Calculated properties

formula; space group; case; theory; remark; result
AgCuO; No. 95; (100) facet, 4.4 Å thick film; HSEsol; -; theoretical band gap 1.37 eV
SnPb3Se2Te2; C2/m; (100) surface, 14.4 Å film; vdW-DF-C09; doubtful: it includes the strain energy of another functional's geometry; surface energy 0.57 J/m2
Cu; -; (001)-oriented slab, around 11 angstroms thick, outermost copper swapped out for gold; PBE+D3(BJ); -; work function 5.01 eV
CrZrN₂; No. 123; -; MACE-MPA-0 (machine-learned potential); without LO-TO splitting; top optical phonon 485 cm-1
La₂HfZrO₇; No. 74; -; MACE-MPA-0 (machine-learned potential); -; energy of formation -3.71 eV/atom
Mn₂CoNiP₂; No. 11; -; GGA-PBEsol; -; net moment 0.84 μB/atom
Ni₂GaAs; No. 31; -; GGA-PBE; -; energy of formation -0.34 eV/atom
TaSiC₂; No. 186; -; PET-MAD-S 1.6 (machine-learned potential); -; energy of formation -0.11 eV/atom
ScFeCl6; -; sheet; GGA-PBEsol; -; ionization energy 7.43 eV
ZnCdTe2; I-42d; neutral Te interstitial, 32-atom cell, from the pure elements; GGA-PBEsol; -; defect formation energy 1.91 eV
Cu₂GaAlSe₄; No. 82; neutral Cu monovacancy (V_Cu) (site 1 of 2), 40-atom simulation cell, with respect to the elemental phases; PET-MAD-S 1.6 (machine-learned potential); -; defect formation energy 0.12 eV
YScInN₃; No. 44; (010) facet, 7.0 Å thick film; GGA-PBEsol; -; ionization energy 3.92 eV
Al₄N₃P; No. 156; (112̄0) facet, 4.9 Å thick film; r²SCAN; -; electron affinity 3.37 eV
Tl₄Ga₄SeSTe₆; No. 38; -; GGA-PBE; -; energy of formation -0.41 eV/atom
InAl₂AsSb₂; No. 156; -; SevenNet-0 (machine-learned potential); -; energy of formation -0.20 eV/atom
MnP-type FeP; -; Se-for-P substitution (Se_P), biaxial ε_∥ = +4.5% on (001), doping level 1/16; GGA-PBEsol; -; substitution energy 1.16 eV
Li₂CaSiO₄; No. 121; -; SCAN; -; theoretical band gap 6.17 eV
α-CdSO₄; -; (100) facet, 6.5 Å thick film; HSE06@PBE; -; theoretical band gap 4.87 eV
TiSi2; -; (001) film, about 8 Å thick, with Hf for the outermost Ti; GGA-PBEsol; -; density of states within about 0.2 eV of the Fermi level 0.535 states/eV per atom
La2TaAsO8; Cm; -; revPBE; -; energy of formation -2.66 eV/atom
Bi2Sb2Se3Te3; Cm; sheet, 2 layers; vdW-DF-C09; doubtful; electron affinity 5.10 eV
Ni₃Au₃Sn₂; No. 166; Zn-for-Au substitution (Zn_Au) (8-fold site), 8.33% Zn substitution; r²SCAN; -; "lattice constant a 4.317 Å; lattice constant c 23.89 Å; mean distance from the doped site to its 8 nearest neighbours 2.663 Å; change in volume per atom -1.017 %"
Ti₂NbTa₂C₅; No. 8; neutral Ti-on-Ta antisite defect (Ti_Ta) (site 1 of 2), periodic cell with 30 atoms; r²SCAN; -; density of states within about 0.4 eV of the Fermi level 0.293 states/eV per atom
NaCoF₄; No. 65; -; GGA-PBEsol; -; net moment 0.67 μB/atom
TiTaNbC₃; No. 44; neutral C monovacancy (V_C) (site 2 of 3), periodic cell with 30 atoms; GGA-PBEsol; -; "mean outward shift of the defect site's first shell of neighbours 0.095 Å; largest shift of a host atom 0.100 Å"
Na2LiNi3O6; P-1; (001) surface, 12.4 Å film; GGA-PBEsol; -; largest spin moment on one atom 0.727 μB
CaMg₂Bi₂; No. 164; (112̄0) facet, 4.7 Å thick film; GGA-PBEsol; -; electron affinity 3.31 eV
CoNiGe₂; No. 26; (010) facet, 6.0 Å thick film; LDA; -; work function 4.45 eV
ScInN₂; No. 59; -; GGA-PBEsol; -; static permittivity 42.0
Ba₂HfTaO₆; No. 123; N-for-O substitution (N_O) (next to 2 Ta), 3.33% N substitution; GGA-PBE; -; "lattice constant a 4.162 Å; lattice constant c 8.303 Å; mean distance from the doped site to its 2 nearest neighbours 1.993 Å; change in volume per atom 0.153 %"
Hf3TiC4; Pm-3m; B substituting for C (next to 4 Hf and 2 Ti), 1 in 16; GGA-PBEsol; -; substitution energy 1.08 eV
SrGa2; P6/mmm; -; PBEsol+D3(BJ); -; density of states within about 0.4 eV of the Fermi level 0.453 states/eV per atom